Computed values

RPBE predicts that diffusion of Zn along the fcc Cu Σ5 (310)[001] symmetric tilt GB (remark: the same calculation in r2SCAN missed its lab check; may depend on the cell's width) has a sum of migration energy along [1-30] and any defect formation energy of 0.96 eV, a change in diffusion activation energy from bulk to boundary (direction of lowest activation energy) of -0.92 eV and an E_a,gb(min) − E_a,bulk + ΔE_seg of -1.09 eV.